Calculated properties

| compound | space group | case | functional | remark | result |
|---|---|---|---|---|---|
| a-SiO2 with 1.4 free OH/nm² | - | one impact of a neutral 35 eV Ar atom, incidence along the surface normal, impact parameter 0.34 Å with respect to O at 0.6 Å depth and 1.46 Å with respect to Si at 1.2 Å depth, surface temperature 0 K, depth counted downward from the top host atom | r2SCAN molecular dynamics | the total energy wasn't well conserved; one trajectory, not a mean; a learned potential made the glass | kinetic energy of the slab (at 1 fs) 0.00 eV; kinetic energy of the slab (at 6 fs) 0.00 eV; kinetic energy of the slab (at 11 fs) 0.07 eV; kinetic energy of the slab (at 16.5 fs) 2.81 eV; kinetic energy of the slab (at 17.8 fs) 4.95 eV; kinetic energy of the slab (at 25.4 fs) 18.21 eV |
| trigonal ditungsten carbide | P-31m, no. 162 | vacancy-assisted hafnium migration, at a W lattice site with a paired W vacancy, rich limits bounded by the pure elements or by spontaneously forming vacancies, no competing compounds included | RPBE on r2SCAN geometries | the same calculation in r2SCAN missed its lab check; diffusion in real samples may be far faster | activation energy of diffusion with equilibrium vacancies (W-rich) 4.32 eV; activation energy of diffusion with equilibrium vacancies (C-rich) 4.27 eV |
| Ga atom inserted into amorphous La2Si2O7 | - | in the +2 charge state, mean over the most stable site of each cell | r2SCAN | a learned potential made the glass | Bader charge of Ga 1.34 e; net spin moment 1 μB |
| In-Ga-Zn oxide (amorphous, 1:1:2 metal atomic ratio) | - | Ga atom (bonded to 4 O; 2.61 Å from the defect) at interstitial H (charge +1; as a hydroxyl; nearest metals Zn at 2.4 Å, Zn at 2.6 Å, Ga at 2.6 Å, In at 2.8 Å and Ga at 2.8 Å) | r2SCAN | not checked against measurements; a learned potential made the glass; without the cell's charged background, about 0.2 eV higher per unit of positive charge; with the core hole its sign may differ | initial-state Ga 1s binding-energy shift (relative to its element's mean in the defect-free film) -0.03 eV; initial-state Ga 1s binding-energy shift (relative to the same atom without the defect) 0.24 eV |
| In-Ga-Zn oxide (amorphous, 2:1:3 metal atomic ratio) | - | O atom (neighbours Ga at 1.91 Å (which has 4 O), Zn at 1.96 Å (4 O), Zn at 2.04 Å (4 O), Zn at 2.07 Å (4 O); 2.21 Å from the defect) at an O vacancy (charge +2; the missing O was bonded to 2 Ga and 2 Zn; nearest metals Ga at 2.1 Å, Zn at 2.2 Å, Zn at 2.4 Å, Ga at 2.4 Å and Zn at 3.2 Å), broadening of 1 eV, energy axis shifted so the ZnO peak matches experiment | LAK with a full core hole on r2SCAN geometries | such values missed their lab check; a learned potential made the glass | onset of the O K-edge absorption (where the cross-section reaches 0.25 Mb) 531.85 eV; centroid of the O K-edge absorption (over 528 to 548 eV) 538.92 eV; peak energy of the O K-edge absorption (1st of 3 peaks) 533.4 eV; peak energy of the O K-edge absorption (2nd of 3 peaks) 537.4 eV; peak energy of the O K-edge absorption (3rd of 3 peaks) 544.3 eV |
| pristine (0001) facet of Ru | - | ordered monolayer of the carboxylic acid C12H22O2 (R-COOH → RCOO* + ½ H2, R = undec-10-enyl), coverage 4.54 molecules nm⁻², 2 per surface cell | optB88-vdW on rev-vdW-DF2 geometries | this kind of calculation missed its lab check; such changes were mostly too negative; noisy by about 0.05 eV | change in work function on coating -1.39 eV |
| an O vacancy near the interface of orthorhombic Hf0.5Zr0.5O2(100) on amorphous Al2O3 | - | 5.1 Å into the amorphous Al2O3 from interface 1, at a site bonded to 3 Al | HSE06 | one site in one model; this method missed its lab check | isotropic Al-27 hyperfine coupling of the atom with the most spin (charge state +1) 793.8 MHz |
| Cu at the Σ11(113)[1-10] STGB in bcc Mo | - | substitutional (Mo replaced), solute loading 3.04 atoms per nm² | r2SCAN + Landauer transport | this method missed its lab check on pure metals' clean boundaries; may not be converged | specific resistance added to the clean boundary's 0.253 fΩ m²; specific resistance 1.11 fΩ m²; mean electron reflection probability 57.6 %; Landauer conductance per area 0.5182 ×10¹⁵ S/m² |
| diamond-cubic germanium | - | pair made of interstitial hydrogen and a carbon substitutional, at the measured lattice, charge 0, spin 1/2, about C3v symmetry, nucleus: Ge with 4 Ge at 2.43 to 2.45 Å, 3.78 Å from the atom with the most spin, mean of 3 alike | r2SCAN on HSE06 geometries | the isotropic part lacks core polarization | isotropic ⁷³Ge hyperfine coupling a -17.1 MHz; axial ⁷³Ge hyperfine coupling b (A∥ = a + 2b) -1.76 MHz |
| N on O's site near the interface of SiO2 on Si(001) | - | d = 1.3 Å from interface 2 into a-SiO2, local coordination 2 × Si | HISS | one site in one model; shallow levels aren't counted; includes a wider rearrangement of the stack | stable charge with the Fermi level at the VBM of Si 0.00 e; stable charge with the Fermi level at the CBM of Si -1 e |
| amorphous InGaZnO4 surface model (OH coverage = 6.9 nm⁻²) | - | band of the bend of OH bonded to Ga and Hf (the higher in wavenumber of 2 such; one mode per cell) at the reacting site after the step O-HfCl3* + H2O → O-HfCl2(OH)* + HCl (earlier: HfCl4 binds at O-H and loses Cl as HCl), cell area 1.2 nm² | r2SCAN+rVV10 | such values missed their lab check in r2SCAN+rVV10; one small patch, and a learned potential made the glass; other bonds also changed, which the equation doesn't show; the product may have lower forms | harmonic wavenumber 972 cm-1 |
| a-Ga2O3 | - | Ga atom (neighbours O at 1.85, 1.87, 1.88 and 1.88 Å; nearest metal Ga at 2.81 Å; 3.2 Å from the defect) at an O vacancy holding one H (charge 0; as H on metal; the missing O was bonded to 3 Ga; nearest metals Ga at 1.9 Å, Ga at 2.2 Å, Ga at 2.3 Å, Ga at 3.0 Å and Ga at 3.5 Å) | HSE06 on r2SCAN geometries | not checked against measurements; a learned potential made the glass; this method's Ga and In couplings were 30 to 70% too small in two measured radicals; the isotropic part lacks core polarization; this form is never the stable one in HSE06 | isotropic ⁶⁹Ga hyperfine coupling 23.5 MHz; principal ⁶⁹Ga hyperfine value (smallest in size) 20.3 MHz; principal ⁶⁹Ga hyperfine value (middle in size) 20.8 MHz; principal ⁶⁹Ga hyperfine value (largest in size) 29.3 MHz |